Simulation summary

Task: estimate the rev-vdW-DF2 result for Ge4Se3S in Pc, #7.
Answer: density ρ 5.079 g/cc, average nearest-neighbor distance ⟨dNN⟩ 2.543 Å, a-axis length 5.830 Å, cell length b 10.87 Å, lattice constant c 5.827 Å and β (conventional cell) 97.67 °

Task: estimate the DFT (PBE) result for HfMo2IrO8 in C2/m, #12.
Answer: density ρ 8.143 g/cc, average nearest-neighbor distance ⟨dNN⟩ 2.007 Å, a-axis length 9.454 Å, cell length b 6.279 Å, lattice constant c 4.745 Å and β (conventional cell) 90.06 °

Task: estimate the DFT (PBEsol) result for RuCo in Pm-3m, #221.
Answer: density ρ 11.05 g/cc, average nearest-neighbor distance ⟨dNN⟩ 2.500 Å, a-axis length 2.886 Å and shortest Ru–X distance (X any atom) 2.500 Å

Q: What does DFT (PBE) give for fluorite cadmium difluoride?
A: The density ρ is 6.066 g/cc, the average nearest-neighbor distance ⟨dNN⟩ is 2.374 Å, the a-axis length is 5.482 Å and the Cd-site bond length averaged over the 8 nearest neighbours is 2.374 Å.
As measured, CdF2 (Fm-3m) has a density of 6.382 g/cm³ (293 K, given as specific gravity) and a = 5.39 Å (cF12).

Q: What does DFT (PBE) give for HfZrTi2O8 in I-4m2?
A: The density ρ is 5.487 g/cc, the average nearest-neighbor distance ⟨dNN⟩ is 1.862 Å, the a-axis length is 6.823 Å, the lattice constant c is 6.416 Å and the Ti-site bond length averaged over the 4 nearest neighbours is 1.811 Å.

Task: estimate the DFT (PBE) result for TaMoIr3Co3 in Pm.
Answer: density ρ 15.88 g/cc, average nearest-neighbor distance ⟨dNN⟩ 2.601 Å, a-axis length 5.372 Å, cell length b 4.290 Å, lattice constant c 5.387 Å and β (conventional cell) 119.8 °

Task: estimate the DFT (PBE) result for Ga2Al2PN3 in Amm2 (Amm2 order).
Answer: density ρ 4.135 g/cc, average nearest-neighbor distance ⟨dNN⟩ 2.002 Å, a-axis length 3.342 Å, cell length b 6.814 Å and lattice constant c 9.395 Å

Task: estimate the r2SCAN meta-GGA result for In2Os2O7 in Fd-3m.
Answer: density ρ 9.402 g/cc, average nearest-neighbor distance ⟨dNN⟩ 2.048 Å, a-axis length 10.07 Å and In-site bond length averaged over the 2 nearest neighbours 2.180 Å

Task: estimate the DFT (PBEsol) result for PtCrO2 in R-3m, #166 (remark: not the ground state).
Answer: density ρ 10.54 g/cc, average nearest-neighbor distance ⟨dNN⟩ 1.968 Å, a-axis length 2.902 Å, lattice constant c 18.09 Å and Cr-site bond length averaged over the 6 nearest neighbours 1.956 Å

Task: estimate the r2SCAN meta-GGA result for HfTa2N3 in P2/m, #10.
Answer: density ρ 14.75 g/cc, average nearest-neighbor distance ⟨dNN⟩ 2.199 Å, a-axis length 5.468 Å, cell length b 3.133 Å, lattice constant c 7.657 Å and β (conventional cell) 90.23 °

Q: What does DFT (PBEsol) give for CdZn3S4 in P3m1?
A: The density ρ is 4.420 g/cc, the average nearest-neighbor distance ⟨dNN⟩ is 2.342 Å, the a-axis length is 3.853 Å, the lattice constant c is 12.76 Å and the S-site bond length averaged over the 4 nearest neighbours is 2.374 Å.

Task: estimate the r2SCAN+rVV10 result for HfPtSe4 in C2/m, #12.
Answer: density ρ 7.999 g/cc, average nearest-neighbor distance ⟨dNN⟩ 2.567 Å, a-axis length 13.52 Å, cell length b 3.725 Å, lattice constant c 6.210 Å and β (conventional cell) 113.8 °